Computed values

Compound	Case	Theory	Remark	Free-surface segregation energy from an interstitial site in bulk RuAl (negative if bound), solute on the RuAl fracture surface [eV]
carbon interstitial at the coincident-site interface joining RuAl(110) to the N-terminated TiN(111) face	1.64 nm² of interface per solute atom, surface cell ratio 13:21, relative rotation 11.3°, residual TiN strain 1.7% / -1.2%	DFT-r2SCAN	not checked against measurements; an idealized interface, with no sites tried inside the TiN; the host has moments that may be an artifact	-1.04
C interstitial at the coincidence-site-lattice interface between RuAl(110) and Ta-terminated TaN(0001) with the WC structure	1.51 nm² of interface per solute atom, surface cell ratio 6:10, relative rotation 24.7°, residual TaN strain 1.6% / -0.5%	DFT-r2SCAN	not checked against measurements; an idealized interface, with no sites tried inside the TaN; a lower, rearranged form isn't counted; the host has moments that may be an artifact; the conductor would break within itself first	-1.04
RuAl(110)/Ti(0001) coincidence interface containing interstitial hydrogen	1.26 nm² of interface per solute atom, supercell with 10:18 surface cells, rotation angle 5.3°, in-plane strains in Ti of -2.2% and -4.2%	DFT-r2SCAN	not checked against measurements; an idealized interface, with no sites tried inside the Ti; the conductor would break within itself first	-1.12
oxygen interstitial at the coincident-site interface joining RuAl(110) to the Si-terminated 3C-SiC(111) face	1.64 nm² of interface per solute atom, surface cell ratio 13:20, relative rotation 16.1°, residual SiC strain 0.8% / -1.3%	DFT-r2SCAN	not checked against measurements; an idealized interface, with no sites tried inside the SiC	-2.26